First-principles data

crystal  symmetry  method  result  measured
CaAuI  P-3m1, trigonal  optB86b-vdW  crystallographic density D_x 6.28 g/cm^3; Fermi-level density of states 0.19 per eV per atom  -
Li2IrH3  Immm, orthorhombic  DFT-PBEsol  crystallographic density D_x 7.43 g/cm^3; decomposition energy (negative if stable) 69 meV per atom; Fermi-level density of states 0.13 per eV per atom  -
orthorhombic BeSiN2  Pna21  DFT-r2SCAN  crystallographic density D_x 3.24 g/cm^3; decomposition energy (negative if stable) -143 meV per atom; cohesive energy 5.91 eV/atom  density 3.24 g/cm³ (298 K, X-ray)
ScTaO4  I41md  DFT-r2SCAN  crystallographic density D_x 6.76 g/cm^3; decomposition energy (negative if stable) 28 meV per atom; cohesive energy 7.34 eV/atom  -
Mg2NiO3  Immm, orthorhombic  r2SCAN+U  crystallographic density D_x 4.66 g/cm^3; decomposition energy (negative if stable) 3 meV per atom  -
CsTlBa2V2O8  P3, trigonal  DFT-r2SCAN  crystallographic density D_x 5.14 g/cm^3; decomposition energy (negative if stable) 75 meV per atom; cohesive energy 5.43 eV/atom  -
CsGe2I5  C2/m, monoclinic  r2SCAN+rVV10  crystallographic density D_x 4.72 g/cm^3; decomposition energy (negative if stable) 30 meV per atom; cohesive energy 2.67 eV/atom  -
Mg15Al2N2  P3m1, trigonal  DFT-r2SCAN  crystallographic density D_x 1.98 g/cm^3; decomposition energy (negative if stable) 43 meV per atom; cohesive energy 2.53 eV/atom; Fermi-level density of states 0.28 per eV per atom  -
magnesium wolframate (MgWO4)  C2/m, monoclinic  r2SCAN+U  crystallographic density D_x 5.96 g/cm^3; decomposition energy (negative if stable) 32 meV per atom  MgWO4 (P2/c): density 6.89 g/cm³
FeCo2  I4/mmm  DFT-r2SCAN  crystallographic density D_x 8.56 g/cm^3; decomposition energy (negative if stable) 6 meV per atom; cohesive energy 4.83 eV/atom; Fermi-level density of states 0.61 per eV per atom  -
Ge4AsTe4  Cm, monoclinic  rev-vdW-DF2  crystallographic density D_x 6.01 g/cm^3; decomposition energy (negative if stable) 24 meV per atom  -
InGaSe3S2  P1, triclinic  r2SCAN+rVV10  crystallographic density D_x 4.59 g/cm^3; cohesive energy 3.31 eV/atom  -
Cs2TlCuVTe4  C2, monoclinic  DFT-r2SCAN  crystallographic density D_x 4.91 g/cm^3; decomposition energy (negative if stable) 38 meV per atom; cohesive energy 3.04 eV/atom; Fermi-level density of states 0.32 per eV per atom  -
rhenium triboride (ReB3)  P-3m1, trigonal  DFT-r2SCAN  crystallographic density D_x 10.81 g/cm^3; decomposition energy (negative if stable) 36 meV per atom; cohesive energy 6.78 eV/atom; Fermi-level density of states 0.20 per eV per atom  -
Cu3Ta7O19  P63/m, hexagonal  r2SCAN+U  crystallographic density D_x 8.60 g/cm^3; decomposition energy (negative if stable) 9 meV per atom  -
CdGa2SiP4  I-42m  DFT-r2SCAN  crystallographic density D_x 4.04 g/cm^3; cohesive energy 3.52 eV/atom  -